First-principles data

[r²SCAN+rVV10] GaPO4(10-12)/trigonal SiO2(01-11): closest atomic contact across the interface = 1.73 Å
[r²SCAN+rVV10] R-3m HgIn(11-20) on Cmce KO(010): closest atomic contact across the interface = 2.31 Å, interface dipole barrier = 2.44 eV
[r²SCAN+rVV10 with HSE06 band edges] BiAlO3(11-20) on a Na3OCl(110) substrate: valence band offset ΔE_v (positive if lower in the substrate) = -0.761 eV, conduction band offset ΔE_c (positive if lower in the substrate) = -0.742 eV
[r²SCAN+rVV10] hexagonal ZnS(10-10) [4H polytype]/AlNbO4(001): interfacial work of separation = 0.554 J m⁻², closest atomic contact across the interface = 2.05 Å, interface dipole barrier = 0.655 eV
[r²SCAN+rVV10 with HSE06 band edges] tetragonal PbTiO3(210) on a Mg3NF3(100) substrate: valence band offset ΔE_v (positive if lower in the substrate) = 0.403 eV, conduction band offset ΔE_c (positive if lower in the substrate) = -2.22 eV
[HSE06 + SOC] Si0.09375Ge0.90625/Zn0.375Mg0.625S0.5Se0.3125Te0.1875 heterostructure on GaAs(110) (remark: this method failed a lab check: barrier for electrons): conduction band offset ΔE_c (positive if lower in the first layer) = 0.273 eV
[r²SCAN+rVV10 with HSE06 band edges] SrAu2O4(100) on a ZnO(10-10) substrate: valence band offset ΔE_v (positive if lower in the substrate) = -0.209 eV, conduction band offset ΔE_c (positive if lower in the substrate) = 0.398 eV
[r²SCAN+rVV10] CeO2(110)/ZrGeTe4(010): interfacial work of separation = 0.276 J m⁻², closest atomic contact across the interface = 1.97 Å, interface dipole barrier = -0.825 eV
[r²SCAN+rVV10] R-3 ZnPdF6(0001) on R-3m MgCN2(01-12): interfacial work of separation = 0.760 J m⁻², closest atomic contact across the interface = 1.97 Å, interface dipole barrier = 2.57 eV
[r²SCAN+rVV10] YSF(0001)/hexagonal MoTe2(0001): interfacial work of separation = 0.260 J m⁻², closest atomic contact across the interface = 3.25 Å, interface dipole barrier = 0.711 eV
[r²SCAN+rVV10] 2D heterostructure HfSeS/Mo0.25W0.75Se2: binding energy per unit area = 15.6 meV/Å², interlayer separation = 3.42 Å, interfacial dipole step ΔV = 0.0528 eV
[HSE06 + SOC] AlAs/In0.75Ga0.25As0.4375P0.5625 heterostructure on In0.4375Ga0.5625As(001): conduction band offset ΔE_c (positive if lower in the first layer) = -0.454 eV, valence band offset ΔE_v (positive if lower in the second layer) = -0.212 eV, calculated band gap E_g of the first layer = 1.71 eV, calculated band gap E_g of the second layer = 1.04 eV
[r²SCAN+rVV10] WC(10-10)/Y2SiO5(10-1): closest atomic contact across the interface = 1.48 Å, interface dipole barrier = 1.54 eV
[r²SCAN+rVV10 with HSE06 band edges] Fm-3m RbF(100) on Pm-3m SrTiO3(100), fit 2: valence band offset ΔE_v (positive if lower in the substrate) = -2.34 eV, conduction band offset ΔE_c (positive if lower in the substrate) = 2.06 eV
[r²SCAN+rVV10] RuAl(110) on HfO2(100) (polar orthorhombic hafnia structure): interface spacing = 1.61 Å
[r²SCAN+rVV10 with HSE06 band edges] FeSi(100) with an AlB2-type YSi2(10-10) overlayer (remark: this method failed a lab check: a barrier's change between two metals on one substrate): n-type Schottky barrier height = 0.776 eV, p-type Schottky barrier height = 0.680 eV
[r²SCAN+rVV10] Im-3m Na(100) on I4/mmm TiGa3(001): interfacial work of separation = 0.986 J m⁻², closest atomic contact across the interface = 2.86 Å, work function of the film minus that of the substrate = -1.95 eV
[r²SCAN+rVV10] SrZnO2(001)/InGaO3(10-10), fit 2: interfacial work of separation = 1.73 J m⁻², closest atomic contact across the interface = 1.84 Å, interface dipole barrier = -0.542 eV
[r²SCAN+rVV10 with HSE06 band edges] I-42d MgGeAs2(001) on F-43m TiNiSn(100): valence band offset ΔE_v (positive if lower in the substrate) = 0.400 eV, conduction band offset ΔE_c (positive if lower in the substrate) = 1.32 eV
[r²SCAN with HSE06 band edges] Zr/AlAs(001) stack (remark: this method failed a lab check: a barrier's change between two contacts on one III–V crystal; this method failed a lab check: a barrier's change between two nitrides or other such compounds on Si or Ge): n-type Schottky barrier height = 0.373 eV, p-type Schottky barrier height = 1.62 eV
[r²SCAN+rVV10 with HSE06 band edges] SrGeTeO6(0001) with a Cu(111) overlayer (remark: this method failed a lab check: a barrier's change between two metals on one substrate): n-type Schottky barrier height = 3.66 eV, p-type Schottky barrier height = 1.59 eV
[HSE06 + SOC] Si0.375Ge0.625/Si0.5625Ge0.4375 heterostructure on Si(001): conduction band offset ΔE_c (positive if lower in the first layer) = -0.0773 eV, valence band offset ΔE_v (positive if lower in the second layer) = 0.201 eV, calculated band gap E_g of the first layer = 0.693 eV, calculated band gap E_g of the second layer = 0.816 eV
[r²SCAN+rVV10 with HSE06 band edges] SiS2(110) with a RuB2(110) overlayer (remark: this method failed a lab check: a barrier's change between two metals on one substrate): n-type Schottky barrier height = 1.15 eV, p-type Schottky barrier height = 2.73 eV
[r²SCAN+rVV10 with HSE06 band edges] RbSmO2(0001) on a ZnO(0001)A substrate, fit 2 (remark: 4f levels left out): valence band offset ΔE_v (positive if lower in the substrate) = 1.66 eV, conduction band offset ΔE_c (positive if lower in the substrate) = 4.02 eV
[r²SCAN+rVV10] Ru(0001) on Mg-ended KMgF3(001) (cubic perovskite structure) (remark: this method failed a lab check: a work of adhesion's change between two substrates): interfacial work of separation = 0.600 J m⁻², W_ad (capped at 2γ_metal) = 0.600 J m⁻², Young's contact angle = 145 degrees
[r²SCAN+rVV10 with HSE06 band edges] monolayer SnSe2 on In(001) (remark: this method failed a lab check: a barrier's change between two contacts, against spectra): n-type Schottky barrier height = 0.0775 eV, p-type Schottky barrier height = 1.36 eV
[r²SCAN+rVV10 with HSE06 band edges] Fd-3m C(110) on Pnma GdAlO3(100), fit 2 (remark: 4f levels left out): valence band offset ΔE_v (positive if lower in the substrate) = 1.58 eV, conduction band offset ΔE_c (positive if lower in the substrate) = 0.0514 eV
[r²SCAN+rVV10 with HSE06 band edges] Tm2O3(110) with a Pb(110) overlayer (remark: this method failed a lab check: a barrier's change between two metals on one substrate; 4f levels left out): n-type Schottky barrier height = 1.84 eV, p-type Schottky barrier height = 3.80 eV
[r²SCAN+rVV10] Pm-3m SrMg(100) on Pnma IrSi(011): interfacial work of separation = 2.87 J m⁻², closest atomic contact across the interface = 2.58 Å, work function of the film minus that of the substrate = -1.54 eV
[r²SCAN+rVV10 with HSE06 band edges] Si(100) with a Ti3AlC2(0001) overlayer (remark: this method failed a lab check: a barrier's change between two metals on one substrate): n-type Schottky barrier height = 0.519 eV, p-type Schottky barrier height = 0.597 eV
[r²SCAN+rVV10] tetragonal MoO2(101)/Pb2O3(10-2) (remark: this method failed a lab check: work of separation): interfacial work of separation = 2.29 J m⁻²
[r²SCAN+rVV10] Ni3Se2(10-11)/CoO(100) (remark: this method failed a lab check: work of separation): interfacial work of separation = 0.867 J m⁻²